First-principles data

compound, space group, system, functional, remark, WF [eV], observed
TiZrSi₂(010), Pmn2₁, film 13.4 angstroms in thickness, LDA, -, 2.92, -
SnNbS₄, P2/m, "nanosheet, layer count 1", PBE, -, 5.79, -
Co₃Ru₄(112̄0), R3̄m, film 3.9 angstroms in thickness, PBEsol, -, 4.45, -
LaTe₂(100), Pma2, film 20.3 angstroms in thickness, vdW-DF, -, 4.35, -
B2 RuAl, Pm-3m, "(110) surface, 4.2 Å film", PBEsol, -, 4.79, -
3R-RhCuO₂(112̄0), -, film 4.6 angstroms in thickness, PBEsol, -, 4.68, -
Ni2Cu5, C2/m, "(001) surface, 14.9 Å film", PBEsol, -, 4.78, -
PtCo, -, "thin (112̄0)-oriented layer, slab thickness ca. 8 Å, Miller indices {110} in the underlying cubic lattice, Ir substitution at the outermost Co positions", optB88-vdW, -, 5.01, -
PtPdGeSi, Pmn21, "(100) surface, 7.2 Å film", PBE, -, 4.65, -
Si, -, "thin (001)-oriented layer, ~10 Å thick, outermost Si replaced by In", optB88-vdW, -, 4.18, -
anti-NiAs-type RhB(101̄0), -, film 5.8 angstroms in thickness, PBE, -, 4.42, -
Al₂PtIr(110), P4/mmm, film 8.2 angstroms in thickness, LDA, -, 5.27, -
MoW₂Si₆(100), C2/m, film 15.7 angstroms in thickness, PBEsol, -, 4.52, -
B1 YSb(001), -, film 9.2 angstroms in thickness, PBEsol, -, 3.98, -
WGeSi, -, "(110) film, about 14 Å thick, with Sn for the outermost Ge", r2SCAN, -, 4.47, -
Ti2Ga, -, "(10-10) film, about 8 Å thick", r2SCAN, -, 3.87, -
In₂Cu₂AuNi(112̄0), P3m1, film 8.8 angstroms in thickness, r2SCAN, -, 4.43, -
HfPdAl, F-43m, "(110) surface, 10.9 Å film", AM05, -, 3.58, -
IrMn₃(0001), P6₃/mmc, film 6.0 angstroms in thickness, PBEsol, doubtful, 5.13, -
B2 FeCo, Pm-3m, "(110) surface, 9.9 Å film", vdW-DF-cx, -, 5.01, -
WTl₂Cl₆(110), Fm3̄m, film 14.2 angstroms in thickness, PBE, -, 4.64, -
Bi₃SbTe₆, -, "I(Te) (site 3 of 6) in a sheet, 1 in every 12 substituted", PBE, -, 4.20, -
MoWS₄, -, "vanadium atom occupying a Mo lattice site in a sheet, doped with 16.7% vanadium, biaxially strained in-plane by +2%", vdW-DF2, -, 5.98, -
NaO₂, -, "thin (010)-oriented layer, ~8 Å thick, outermost O replaced by N", optB86b-vdW, -, 4.25, -
NiFe₂(110), Cmme, film 5.8 angstroms in thickness, LDA, doubtful: the cell's symmetry or starting geometry may have kept it from a lower structure, 4.72, -
Ga₂CO(112̄0), P3m1, film 10.0 angstroms in thickness, r2SCAN, doubtful, 5.09, -
NiFeTe₂(112̄0), P3̄m1, film 7.8 angstroms in thickness, PBE+rVV10L, doubtful, 4.32, -
rock-salt ZrC(001), -, film 18.8 angstroms in thickness, PBEsol, -, 4.10, ZrC (Fm-3m): work function 3.8 eV
Ge₂SiC(112̄0), P3m1, film 7.1 angstroms in thickness, LDA, -, 4.54, -
CuAl3, Pm-3m, "(111) surface, 9.0 Å film", PBEsol, -, 4.07, -
AlNiRuTi(110), P4mm, film 10.7 angstroms in thickness, LDA, -, 4.75, -
SnGe4C, P3m1, "(11-20) surface, 7.7 Å film", PBEsol, -, 4.25, -